Computed values

## orthorhombic Ta6Mo5Fe(001) slab (Immm)
r2SCAN results
remark: on the TaMo side of (001), next to Mo and Ta
final-state energy for H2 dissociation onto adjacent sites (r2SCAN): -1.79 eV

## tetragonal LaVO4(001) slab (I41/a)
r2SCAN results
remark: on (001), nearest to O and V
final-state energy for H2 dissociation onto adjacent sites (r2SCAN): 0.85 eV

## Rb2Zn5As4 (Cmcm), (100) surface
r2SCAN results
remark: on (100), next to As and Zn
final-state energy for H2 dissociation onto adjacent sites (r2SCAN): 0.18 eV

## Ca2IrO4 (P-62m), (11-20) surface
r2SCAN results
remark: on the CaO side of (11−20), next to Ca and O
final-state energy for H2 dissociation onto adjacent sites (r2SCAN): -1.61 eV

## Sc3Zn3O (Fd-3m), (111) surface
r2SCAN results
remark: on the ScZn side of (111), next to Sc and Zn
final-state energy for H2 dissociation onto adjacent sites (r2SCAN): -1.97 eV

## rhombohedral Y3N2(0001) slab (R-3m)
r2SCAN results
remark: on (0001), next to Y
final-state energy for H2 dissociation onto adjacent sites (r2SCAN): -2.30 eV

## orthorhombic CuIrO4(010) slab (Cmmm)
r2SCAN results
remark: on (010), next to Cu and O
final-state energy for H2 dissociation onto adjacent sites (r2SCAN): -0.69 eV

## tetragonal AgCuHgGeTe4(110) slab (I-4)
r2SCAN results
remark: on (110), next to Cu, Hg and Te
final-state energy for H2 dissociation onto adjacent sites (r2SCAN): 0.50 eV

## CsCl-type YRh(110) slab
r2SCAN results
remark: on (110), next to Rh and Y
final-state energy for H2 dissociation onto adjacent sites (r2SCAN): -1.83 eV

## orthorhombic Pu2BeSi3(111) slab (Fmmm)
r2SCAN results
remark: on (111), next to Be, Pu and Si
final-state energy for H2 dissociation onto adjacent sites (r2SCAN): -0.91 eV

## cubic Gd3AlO(100) slab (Pm-3m)
r2SCAN results
remark: on the Gd2O side of (100), next to Gd
final-state energy for H2 dissociation onto adjacent sites (r2SCAN): -1.13 eV
r2SCAN saddle-point energy for H2 dissociation: -0.01 eV

## defect chalcopyrite HgGa2Te4(100) slab (I-4)
r2SCAN results
remark: on (100), next to Ga and Te
final-state energy for H2 dissociation onto adjacent sites (r2SCAN): -0.08 eV

## Co3Te8 (R-3), (10-11) surface
r2SCAN results
remark: on the first side of (10−11), next to Co and Te
final-state energy for H2 dissociation onto adjacent sites (r2SCAN): 0.52 eV

## hexagonal NbMnGe(11-21) slab (P-62m)
r2SCAN results
remark: on the MnGe side of (11−21), nearest to Mn
final-state energy for H2 dissociation onto adjacent sites (r2SCAN): -1.59 eV

## monoclinic MgIrO4(110) slab (P2/c)
r2SCAN results
remark: on (110), next to O
final-state energy for H2 dissociation onto adjacent sites (r2SCAN): -2.94 eV

## hexagonal PuSi2(10-11) slab (P6/mmm)
r2SCAN results
remark: on (10−11), next to Pu and Si
final-state energy for H2 dissociation onto adjacent sites (r2SCAN): -0.24 eV

## HfMnGe (P-62m), (11-21) surface
r2SCAN results
remark: on the HfGe side of (11−21), nearest to Ge and Mn
final-state energy for H2 dissociation onto adjacent sites (r2SCAN): -0.65 eV

## cubic Mn6FeSnN2(100) slab (Fm-3m)
r2SCAN results
remark: on the Mn2FeSn side of (100), next to Fe and Mn
final-state energy for H2 dissociation onto adjacent sites (r2SCAN): -0.81 eV

## Dy3Co2In2 (Cmmm), (010) surface
r2SCAN results
remark: on the Dy side of (010), next to Co and Dy
final-state energy for H2 dissociation onto adjacent sites (r2SCAN): -1.75 eV

## MnCoB3 (Cmcm), (010) surface
r2SCAN results
remark: on (010), next to B and Co
final-state energy for H2 dissociation onto adjacent sites (r2SCAN): -0.25 eV

## Hf3Zr2N4 (C2/m), (31-2) surface
r2SCAN results
remark: on (31−2), next to Hf and Zr
final-state energy for H2 dissociation onto adjacent sites (r2SCAN): -1.16 eV

## ZrNiGe (Pnma), (101) surface
r2SCAN results
remark: on (101), next to Ni and Zr
final-state energy for H2 dissociation onto adjacent sites (r2SCAN): -2.04 eV

## Yb4Ni2C5 (Pmm2), (101) surface
r2SCAN results
remark: on the YbNi2 side of (101), next to Ni and Yb
final-state energy for H2 dissociation onto adjacent sites (r2SCAN): -2.26 eV

## Nb3W5 (R3m), (11-20) surface
r2SCAN results
remark: on (11−20), next to Nb and W
final-state energy for H2 dissociation onto adjacent sites (r2SCAN): -1.84 eV

## cubic LiTiCoSi(110) slab (F-43m)
r2SCAN results
remark: on (110), next to Co, Si and Ti
final-state energy for H2 dissociation onto adjacent sites (r2SCAN): -1.97 eV

## rhombohedral Ni4Sb3Te5(10-11) slab (R3)
r2SCAN results
remark: on the Te side of (10−11), next to Ni and Te
final-state energy for H2 dissociation onto adjacent sites (r2SCAN): 0.58 eV

## monoclinic Zr4Al2S(31-1) slab (C2/m)
r2SCAN results
remark: on (31−1), next to Zr
final-state energy for H2 dissociation onto adjacent sites (r2SCAN): -2.18 eV

## rhombohedral LaYMg6(01-18) slab (R-3m)
r2SCAN results
remark: on (01−18), nearest to Mg
final-state energy for H2 dissociation onto adjacent sites (r2SCAN): -1.26 eV

## monoclinic Ag2CdSnSe3S(010) slab (Cm)
r2SCAN results
remark: on (010), next to Ag, Cd and Se
final-state energy for H2 dissociation onto adjacent sites (r2SCAN): 0.09 eV

## monoclinic Cu2MgSiTe3S(010) slab (Cm)
r2SCAN results
remark: on (010), next to Cu, Mg and Te
final-state energy for H2 dissociation onto adjacent sites (r2SCAN): 0.26 eV

## Ca4Al2N (Cmmm), (010) surface
r2SCAN results
remark: on the Ca2N side of (010), next to Ca and N
final-state energy for H2 dissociation onto adjacent sites (r2SCAN): -1.93 eV

## orthorhombic TiSnO4(100) slab (Cmmm)
r2SCAN results
remark: on (100), next to O and Ti
final-state energy for H2 dissociation onto adjacent sites (r2SCAN): -0.53 eV